Calculated properties

At the r²SCAN+rVV10 level, I-42d CdGeAs2(110) on P-4m2 AlInAs2(100) [zincblende (110)] shows a work of separation (WoS) of 1.54 J/m², a minimum film–substrate interatomic distance of 2.43 Å and an interfacial dipole of -0.09 eV.

According to r²SCAN+rVV10 with HSE06 band edges, a film of Ga(100) (Cmce) on GeS(100) (Pnma) (remark: this method failed a lab check: a barrier's change between two metals on one substrate) has an n-type SBH of 0.78 eV and a p-type SBH of 0.91 eV.

At the r²SCAN+rVV10 with HSE06 band edges level, a film of AlAs(111)A (F-43m) on GaP(111)B (F-43m), fit 3 (remark: not checked against measurements) shows a valence-band offset (AlAs minus GaP) of 0.07 eV and a conduction-band offset (AlAs minus GaP) of -0.17 eV.

According to r²SCAN with HSE06 band edges, Nb3Au on α-Ga2O3(11-20) (remark: this method failed its lab check) has an n-type SBH of 0.58 eV and a p-type SBH of 4.05 eV.

According to r²SCAN+rVV10, I41/amd HfSiO4(110) on Pnma LaBO3(011) has a work of interfacial separation of 0.32 J/m², a shortest distance across the interface of 2.75 Å and an interfacial dipole of -0.30 eV.

According to r²SCAN+rVV10 with HSE06 band edges, a film of PtCoO2(0001) (R-3m) on InGaZnO4(11-20) (R3m) (remark: this method failed a lab check: a barrier's change between two metals on one substrate) has an n-type SBH of 0.42 eV and a p-type SBH of 2.56 eV.

At the r²SCAN+rVV10 with HSE06 band edges level, Ir(001) deposited on Sn-terminated CaSnO3(010) shows an n-type SBH of 1.85 eV.

At the r²SCAN with HSE06 band edges level, the YPd3/4H-SiC(0001) interface (remark: this method failed its lab check) shows an n-type SBH of 1.40 eV and a p-type SBH of 1.74 eV.

At the r²SCAN+rVV10 level, monolayer GaTe stacked on monolayer HfNCl shows an interlayer binding energy of 11.85 meV Å⁻², an interlayer distance of 3.643 Å and an interfacial dipole of 0.091 eV.

At the r²SCAN+rVV10 level, R-3m HgIn(01-12) on Fm-3m Ni(100) shows a work of interfacial separation of 2.84 J/m², a shortest distance across the interface of 2.57 Å and a contact potential difference Φ(HgIn) − Φ(Ni) of -1.04 eV.

According to r²SCAN, largely disordered Tl3Mo on amorphous Al2O3 (remark: a learned potential made the glass; this method failed its lab check) has an EWF of 3.636 eV.

At the r²SCAN with HSE06 band edges level, crystalline Ti3ZrN4 on amorphous Al2O3 (remark: a learned potential made the glass; doubtful) shows a p-type SBH of 5.038 eV.

According to r²SCAN+rVV10, Cr(110) deposited on TiAl-terminated Ti3AlC(001) has a work of separation (WoS) of 3.33 J/m², an adhesion work (no more than twice the surface energy of the metal) of 3.33 J/m², a contact angle (CA) of 86 deg and an interfacial distance of 2.26 Å.

According to r²SCAN+rVV10, NiAl(110) (Pm-3m) grown on Mg3Sb2(10-11) (P-3m1) (remark: this method failed a lab check: work of separation) has a work of interfacial separation of 1.13 J/m².

At the r²SCAN level, the NiSi2/InGaP2(110) interface shows an interface energy per unit area of 0.83 J/m².

At the r²SCAN with HSE06 band edges level, crystalline Sc3Zr on amorphous Al2O3 (remark: a learned potential made the glass; doubtful) shows a p-type SBH of 5.032 eV.

At the r²SCAN+rVV10 with HSE06 band edges level, a film of ThP(100) (Fm-3m) on LaYO3(100) (Pnma) (remark: this method failed a lab check: a barrier's change between two metals on one substrate) shows an n-type SBH of 2.15 eV and a p-type SBH of 4.20 eV.

At the r²SCAN+rVV10 level, NbAu2(11-20) (P6/mmm) grown on BaO2(001) (I4/mmm) shows a shortest distance across the interface of 1.99 Å and an interfacial dipole of 0.41 eV.

According to r²SCAN+rVV10, Ho(10-10) (P63/mmc) grown on ZrSi2(021) (Cmcm) has a work of interfacial separation of 3.36 J/m², a shortest distance across the interface of 2.79 Å and a contact potential difference Φ(Ho) − Φ(ZrSi2) of -1.38 eV.

At the r²SCAN+rVV10 with HSE06 band edges level, a film of MgTi2O5(023) (Cmcm) on Ta3N5(023) (Cmcm) shows a valence-band offset (MgTi2O5 minus Ta3N5) of -1.91 eV and a conduction-band offset (MgTi2O5 minus Ta3N5) of 0.30 eV.

At the r²SCAN+rVV10 with HSE06 band edges level, Zn(0001) on TiO2-ended SrTiO3(001) (cubic perovskite structure) shows an n-type SBH of 0.25 eV.

At the r²SCAN with HSE06 band edges level, the AuCu/ZnO(0001) interface (remark: this method failed its lab check) shows an n-type SBH of 0.39 eV and a p-type SBH of 2.11 eV.

According to r²SCAN with HSE06 band edges, the TiSb2/β-Ga2O3(100) interface (remark: this method failed its lab check) has an n-type SBH of 0.13 eV and a p-type SBH of 4.06 eV.

At the r²SCAN+rVV10 level, RbDyO2(10-14) (R-3m) grown on HfO2(110) (Pca21) shows a work of interfacial separation of 1.77 J/m², a shortest distance across the interface of 2.02 Å and an interfacial dipole of -2.15 eV.